DFT results

When Zr on Al's site in alpha-Al2O3 (R-3c) is calculated with HSE06, the nearest-neighbour Zr–O distance, charge state -2 is 2.07 Å and the off-centre displacement of the Zr atom at charge -2 is 0.23 Å. We ran HSE06 on zirconium incorporated on the tellurium sublattice in α-TeO$_{2}$ (remark: this charge state isn't settled) and found that its nearest-neighbour Zr–O distance, charge state +4 is 2.07 Å, its off-centre displacement of the Zr atom at charge +4 is 0.92 Å, its nearest-neighbour Zr–O distance, charge state +3 is 2.06 Å, its off-centre displacement of the Zr atom at charge +3 is 0.91 Å, its nearest-neighbour Zr–O distance, charge state 0 is 1.92 Å and its off-centre displacement of the Zr atom at charge 0 is 0.01 Å. When zirconium incorporated on the titanium sublattice in anatase TiO$_{2}$ is calculated with r2SCAN (remark: this charge state isn't settled), the nearest-neighbour Zr–O distance, charge state +2 is 1.98 Å and the off-centre displacement of the Zr atom at charge +2 is 0.07 Å.